Computed values

Task: estimate the r2SCAN+rVV10 result for a 4-atom Nb cluster on a single sheet of h-BN (most stable 3D or vertical isomer).
Answer: smallest Nb-Nb separation within the cluster 2.33 Å, distance to the nearest surface N atom 2.33 Å, net Bader charge of the cluster 0.97 e, cluster-projected net spin moment, Hirshfeld scheme 0.0 Bohr magnetons and adhesion energy from a single-point free-cluster reference at the supported geometry (positive if bound) 2.15 eV